DFT results

optB88-vdW run on La6MoO12 (space group R-3, No. 148) (remark: doubtful) finished: average electron effective mass = 4.73 mₑ
r2SCAN run on AgHg2BS4 (space group Pmn2_1, No. 31) finished: average electron effective mass = 0.14 mₑ
WC run on Fr2RbH3 (space group I4/mmm, No. 139) finished: average electron effective mass = 0.43 mₑ
LDA run on SrPdH4 (space group Immm) (remark: doubtful) finished: average electron effective mass = 0.43 mₑ
r2SCAN run on Cu2ZnGeS3Te (space group Cm, No. 8) finished: average electron effective mass = 0.13 mₑ
M11-L run on AgCaCoH6 (space group F-43m, No. 216) finished: average electron effective mass = 0.93 mₑ
r2SCAN run on LiBaBi (space group P4/nmm, No. 129) (remark: doubtful) finished: average electron effective mass = 0.57 mₑ
MS1 run on Sr2AlNbO6 (space group I4/m, No. 87) (remark: doubtful) finished: average electron effective mass = 0.94 mₑ